DFT results

PBE gives rhombohedral Nb3Mo3Al2 [R32, rhombohedral] ((0001) biaxial strain, ε∥ = +2%, ε⊥ = 0) a DOS within ~0.2 eV of EF of 0.963 states/eV per atom, a ΔE vs. the undeformed cell of 16.36 meV/atom and an average in-plane stress (tensile positive) of 7.519 GPa.

LDA predicts that orthorhombic AgCu2Sn [Amm2, orthorhombic] ((100)-plane biaxial strain: +2%) has a DOS within ~0.2 eV of EF of 0.257 states/eV per atom.

LDA gives RbCd4As3 [R-3m] (remark: doubtful) a DOS within ~0.2 eV of EF of 0.037 states/eV per atom.

PBE gives orthorhombic VCr3C4 [Pmmm, orthorhombic] a DOS within ~0.2 eV of EF of 0.926 states/eV per atom, a spin polarization near the Fermi level of 38.36 % and a largest single-site spin moment (m_max) of 1.036 μ_B.